Calculated properties

a-InGaZnO₄ (low density, 5.24 g/cc), In atom (bonded to 5 O at 2.04 to 2.34 Å), quenched structure 8, no defects / r2SCAN with semicore states (remark: such values missed their lab check, which had only other elements; a learned potential made the glass) / quadrupole coupling C_Q of ¹¹⁵In: -360 MHz
a-In–Ga–Zn–O with cation ratio In:Ga:Zn = 3:1:1, In atom (bonded to 5 O at 2.07 to 2.26 Å), quenched structure 2, no defects / HSE06 on r2SCAN geometries (remark: such values missed their lab check, which had only other elements; a learned potential made the glass) / quadrupole coupling C_Q of ¹¹⁵In: -163 MHz
a-In–Ga–Zn–O with cation ratio In:Ga:Zn = 2:2:1, In atom (bonded to 5 O at 2.11 to 2.18 Å), quenched structure 8, no defects / DFT-r2SCAN (remark: such values missed their lab check, which had only other elements; a learned potential made the glass) / quadrupole coupling C_Q of ¹¹⁵In: -108 MHz / field-gradient asymmetry η: 0.74
indium zinc oxide (amorphous, 1 In per 2 Zn), In atom (with a share of the trapped electrons; neighbours O at 2.08, 2.09 and 2.14 Å; nearest metal Zn at 2.77 Å; 1.24 Å from the defect) at an O vacancy (charge 0; the missing O was bonded to 3 In and 1 Zn; nearest metals In at 1.2 Å, Zn at 2.1 Å, In at 2.3 Å, In at 3.1 Å and In at 3.2 Å) / DFT-r2SCAN (remark: such values missed their lab check, which had only other elements; a learned potential made the glass; the structure isn't a minimum in HSE06) / quadrupole coupling C_Q of ¹¹⁵In: -159 MHz / field-gradient asymmetry η: 0.71
a-In–Ga–Zn–O with cation ratio In:Ga:Zn = 3:2:1, In atom (bonded to 5 O; 3.75 Å from the defect) at an O vacancy (charge 0; the missing O was bonded to 3 In and 1 Ga; nearest metals In at 1.4 Å, Ga at 2.1 Å, In at 2.3 Å, In at 2.6 Å and Zn at 3.3 Å) / HSE06 on r2SCAN geometries (remark: such values missed their lab check, which had only other elements; a learned potential made the glass; it may ionize in a larger cell) / quadrupole coupling C_Q of ¹¹⁵In: -285 MHz
amorphous In-Ga-Zn oxide (In:Ga:Zn = 2:1:3), In atom (bonded to 5 O at 2.11 to 2.21 Å), defect-free, quenched sample 2 / HSE06 on r2SCAN geometries (remark: such values missed their lab check, which had only other elements; a learned potential made the glass) / quadrupole coupling C_Q of ¹¹⁵In: -119 MHz
indium zinc oxide (amorphous, 5 In per 1 Zn), In atom (with a share of the trapped electrons; neighbours O at 2.12, 2.15, 2.22 and 2.23 Å; nearest metal In at 3.11 Å; 2.85 Å from the defect) at interstitial H (charge -1; as a hydroxyl; nearest metals In at 2.6 Å, In at 2.7 Å, In at 2.8 Å, In at 2.9 Å and In at 2.9 Å) / HSE06 on r2SCAN geometries (remark: such values missed their lab check, which had only other elements; a learned potential made the glass; it may ionize in a larger cell; metals trap two of the electrons, and in HSE06 such forms are almost never as stable as charge +1; includes a lasting rearrangement of the glass) / quadrupole coupling C_Q of ¹¹⁵In: 208 MHz / field-gradient asymmetry η: 0.76
a-In–Ga–Zn–O with cation ratio In:Ga:Zn = 2:1:1, In atom (bonded to 5 O; to 6 O without the defect; 2.95 Å from the defect) at interstitial H (charge +1; as a hydroxyl; nearest metals Ga at 2.5 Å, In at 2.7 Å, In at 3.0 Å, In at 3.3 Å and Zn at 3.5 Å) / DFT-r2SCAN (remark: such values missed their lab check, which had only other elements; a learned potential made the glass) / quadrupole coupling C_Q of ¹¹⁵In: 300 MHz / field-gradient asymmetry η: 0.40
amorphous In-Ga-Zn oxide (In:Ga:Zn = 10:1:1), In atom (bonded to 5 O; 3.83 Å from the defect) at an O vacancy (charge +2; the missing O was bonded to 2 In and 1 Ga; nearest metals In at 2.0 Å, In at 2.2 Å, Ga at 2.3 Å, In at 3.6 Å and Zn at 3.8 Å) / LAK on r2SCAN geometries (remark: such values missed their lab check, which had only other elements; a learned potential made the glass; includes a lasting rearrangement of the glass) / quadrupole coupling C_Q of ¹¹⁵In: 180 MHz
indium zinc oxide (amorphous, 2 In per 1 Zn), In atom (bonded to 6 O at 2.06 to 2.51 Å), quenched structure 1, no defects / HSE06 on r2SCAN geometries (remark: such values missed their lab check, which had only other elements; a learned potential made the glass; the sign means little, as η is near 1) / quadrupole coupling C_Q of ¹¹⁵In: 205 MHz
amorphous In-Ga-Zn oxide (In:Ga:Zn = 3:1:2), In atom (bonded to 5 O at 2.02 to 2.25 Å), defect-free, quenched sample 4 / LAK on r2SCAN geometries (remark: such values missed their lab check, which had only other elements; a learned potential made the glass) / quadrupole coupling C_Q of ¹¹⁵In: -207 MHz
a-In–Ga–Zn–O with cation ratio In:Ga:Zn = 1:2:1, In atom (bonded to 6 O; 3.89 Å from the defect) at interstitial H (charge -1; as a hydroxyl; nearest metals Zn at 2.3 Å, Zn at 2.4 Å, Ga at 2.5 Å, In at 2.7 Å and In at 3.0 Å) / LAK on r2SCAN geometries (remark: such values missed their lab check, which had only other elements; a learned potential made the glass; metals trap two of the electrons, and in HSE06 such forms are almost never as stable as charge +1; the sign means little, as η is near 1) / quadrupole coupling C_Q of ¹¹⁵In: -223 MHz